Formula, Symmetry, Case, Method, Remark, Result
Sb2TeI, No. 166, -, r²SCAN+rVV10, -, heat of formation -0.2 eV per atom
Tm2O3 (thulium oxide), No. 206, -, DFT (r2SCAN), 4f moments left out, total magnetic moment per atom 0.0 μB per atom
Zr3Fe4Sn4, Pnma, (001) surface, DFT (r2SCAN), -, surface energy γ 1.3 J/m2
La2CuFeO6, No. 14, -, DFT (r2SCAN), -, shear modulus G 75 GPa; Young's modulus E 194 GPa